{"formula": "HfF4(100) surface with one added formula unit of HfF4", "case": "reaction Hf(hfac)* + F* + Hhfac(g) → Hf(hfac)2* + HF(g) at the added Hf atom (originally bonded to 6 F), simulation cell with a 1.52 nm² cross-section parallel to the surface", "xc": "RPBE//r²SCAN+rVV10", "remark": "not checked against measurements", "ligand-uptake reaction energy [eV]": 0.53}
{"formula": "NiCl2(10-14) surface", "case": "reaction Ni* + Cl* + iPrOH(g) → Ni(OiPr)* + HCl(g) at a top Ni atom (originally bonded to 5 Cl), simulation cell with a 1.44 nm² cross-section parallel to the surface", "xc": "rev-vdW-DF2//r²SCAN+rVV10", "remark": "not checked against measurements", "ligand-uptake reaction energy [eV]": 0.59}